First-principles data

Formula & Case & Functional & Remark & Electron-impact total ionization cross section (TICS) at 100 eV [Å²] & Electron-impact total ionization cross section (TICS) at 200 eV [Å²] & Electron-impact total ionization cross section (TICS) at 500 eV [Å²] & Electron-impact total ionization cross section (TICS) at 1000 eV [Å²] \\
\hline
gaseous GeH2(OH)2 & name: dihydroxygermane & binary-encounter-Bethe (BEB) theory on G0W0 levels//ωB97X-D3(BJ) & not checked against measurements & 7.75 & 6.36 & 3.83 & 2.35 \\
gaseous WHCl5 & name: pentachlorohydridotungsten & binary-encounter-Bethe (BEB) theory on G0W0 levels//ωB97X-D3(BJ) & not checked against measurements & 21.5 & 16.6 & 9.49 & 5.69 \\